Computed values

two-atom system of uncharged Ne and Tl in free space, spin treatment: unrestricted, state: lowest found; scalar-relativistic r2SCAN; number of spin-up minus spin-down electrons with the atoms 2 Å apart 1; number of spin-up minus spin-down electrons with the atoms 2.2 Å apart 1; number of spin-up minus spin-down electrons with the atoms 2.4 Å apart 1; number of spin-up minus spin-down electrons with the atoms 2.6 Å apart 1; number of spin-up minus spin-down electrons with the atoms 2.8 Å apart 1; number of spin-up minus spin-down electrons with the atoms 3 Å apart 1